## interstitial H near the interface of SiO₂ on the polar faces of GaN, 0.1 Å deep in a-SiO₂ from interface 2 with the (0001̄) N face of GaN, coordination 1 N (q = +1), 1 Si (q = -1)
DFT-HSE06 results
remark: one site in one model; one charge is only metastable; the H stays a proton, with its electrons on the stack's own atoms; this method missed its lab check
E(+1/0) − EV, with EV of GaN: 4.04 eV
conduction band minimum of GaN minus the (+1/0) charge transition level: -0.83 eV
+1/0 trap level above the valence band edge of amorphous SiO₂: 5.09 eV
EC − Et (+1/0, a-SiO₂): 2.38 eV

## low-density non-crystalline InGaZnO₄ (mass density 5.24 g/cm³), O atom (neighbours Ga at 1.81 Å (which has 4 O), Zn at 1.89 Å (3 O), In at 2.08 Å (5 O)), quenched sample no. 4, free of defects, convolved with a 1 eV broadening function, energies calibrated on the observed peak of ZnO
r2SCAN with a full core hole results
remark: such values missed their lab check; a learned potential made the glass
O K-edge absorption onset at a cross section of 0.25 Mb: 532.58 eV
normalized first moment of the O K-edge XAS spectrum over 528–548 eV: 538.25 eV
oxygen K-edge absorption peak energy (1st of 2 peaks): 533.9 eV
O K-edge absorption peak energy (2nd of 2 peaks): 537.2 eV

## amorphous Si₂N₂O surface terminated with 1.7 NH₂, 3.4 OH and 3.4 NH groups per nm², reaction O-[C3H9Si]* + MoCl5 → O-MoCl4* + [C3H9Si]Cl at a full inhibitor layer of (dimethylamino)trimethylsilane (bound by SiMe3(NMe2) + H* → SiC3H9* + C2H7N; 2.5 per nm²), less one molecule per cell,, 1.18 nm² supercell, gas pressure 10 Pa
transition-state theory on optB88-vdW//r2SCAN+rVV10 results
remark: not checked against measurements; its edge-sharing tetrahedra may be unusually reactive; one patch of a glass that a learned potential made; the slab has a lower form; with estimated vibrations
log10 of the net rate per site in s⁻¹ at 250 °C, ignoring competing reactions: -17.0
log10 of the net rate per site in s⁻¹ at 400 °C, ignoring competing reactions: -14.0
log10 of the net rate per site in s⁻¹ at 550 °C, ignoring competing reactions: -12.0

## H-saturated Si(001)-(2×1) surface, reaction GaCH3(g) + H* → GaH(CH3)* (insertion in a surface bond) at a surface Si atom, 2.36 nm² surface cell
transition-state theory on HSE06-D3(BJ)//r2SCAN+rVV10 results
remark: not checked against measurements
log10 of the barrier-crossing rate in s⁻¹ per vacant site from the gas phase at 400 °C and 1 Torr: 1.0
log10 of the barrier-crossing rate in s⁻¹ per vacant site from the gas phase at 600 °C and 1 Torr: 1.3
log10 of the barrier-crossing rate in s⁻¹ per vacant site from the gas phase at 800 °C and 1 Torr: 1.6
log10 of the barrier-crossing rate in s⁻¹ per vacant site from the gas phase at 1000 °C and 1 Torr: 1.8
log10 of the rate constant (s⁻¹) for reaction from the adsorbed state at 400 °C: 5.1
log10 of the rate constant (s⁻¹) for reaction from the adsorbed state at 600 °C: 6.6

## RuCl₂(CO)₂ on O-precovered Ru(0001) (9.8 O/nm²), 1.02 nm² surface supercell
rev-vdW-DF2 results
net QTAIM charge on the adsorbate: -0.38 e
adsorption-induced work function shift Δφ: -0.15 eV
highest harmonic wavenumber of the adsorbate: 2020 cm-1

## isolated slab with 8 metal-atom layers built from bulk ferroelectric Pca21 ZrO₂ in the (101) orientation, polar c axis, F⁻ adsorption on the positive face and F-for-O substitution on the negative face, 1 of each per 37 Å² surface cell
r2SCAN+rVV10 results
remark: not checked against measurements
projection of the mid-slab polar displacement onto its bulk direction, normalized by the bulk magnitude: 109 %
magnitude of the cation off-centring relative to the anions, parallel to the surface, at the centre of the film: 0.213 Å
relative cation–anion displacement at the centre of the film (positive for cations shifted towards the positive surface): 0.232 Å

## aqueous conversion of [Co(SO4)(H2O)5]⁺ (octahedral, singlet, ligand bound by 1 sulfuryl O) to [Co(SO4)(H2O)4]⁺ (octahedral, singlet, ligand bound by 2 sulfuryl O), balanced by liquid water; ligand, in any protonation state: sulfate
ωB97M-V/SMD//B3LYP-D4 with no outer waters results
remark: not checked against measurements
change in standard Gibbs free energy at 25 °C: -1.4 kJ/mol

## TiRu [Pm3̄m, No. 221], tungsten on the ruthenium site, element-rich limits at μi = μi(pure element) or where a vacancy formation energy reaches zero, other compounds neglected
DFT-r2SCAN results
remark: not checked against measurements
defect formation energy of dissolved W, Ru-rich chemical potentials, bulk W reference: 1.61 eV
defect formation energy of dissolved W, Ti-rich chemical potentials, bulk W reference: -0.09 eV

## HfSi [Pnma], (100) surface, outer planes as cut: Hf/Hf/Si/Si at depths of 0.0/1.0/1.9/2.5 Å, axes: 6.9 × 3.8 × 5.2 Å
rev-vdW-DF2 results
remark: not checked against measurements
surface energy γ (at mid-range chemical potentials): 3.3 J/m^2
surface energy γ (Si-poor limit): 2.9 J/m^2
surface energy γ (Si-rich limit): 3.6 J/m^2

## amorphous In-Ga-Zn oxide (In:Ga:Zn = 1:1:2), In atom (neighbours O at 2.09, 2.11, 2.30 and 2.37 Å; nearest metal Zn at 3.02 Å; 1.94 Å from the defect) with the most spin in its sphere at an O vacancy holding one H (charge 0; as H on metal; the missing O was bonded to 2 In and 2 Zn; nearest metals In at 1.9 Å, Zn at 2.0 Å, Zn at 2.2 Å, In at 2.7 Å and Zn at 3.5 Å)
HSE06 on r2SCAN geometries results
remark: a learned potential made the glass; this form is never the stable one in HSE06
local s spin magnetization inside the PAW sphere: 0.212 electrons
np↑ − np↓ within the atomic PAW sphere: 0.110 electrons
d-orbital spin population in the atom's PAW sphere: 0.001 electrons

## 180° domain wall on (101̄0) in R3c LiTaO₃, X domain wall under a biaxial strain of +1% normal to the polar axis
HSE06 on r2SCAN+rVV10 geometries results
remark: not checked against measurements
calculated band-gap energy (of a single domain, on the supercell's k-mesh): 5.4 eV
calculated band-gap energy (with the walls, on the supercell's k-mesh): 5.0 eV
VBM shift relative to a single domain: 0.05 eV
CBM relative to the single-domain CBM: -0.35 eV

## single Li atom on freestanding 1T-ZrS₂ monolayer with two S vacancies at nearest sites on opposite faces
r2SCAN+rVV10 results
remark: this method missed its lab check; the empty opening is metastable; a site away from the opening is lower
binding energy at the most stable site, relative to the free atom (positive = bound): 2.87 eV
energy change on moving one Li atom from the bulk to its most stable site: -1.25 eV
most favourable site energy, adatom on the perfect sheet taken as zero: 0.20 eV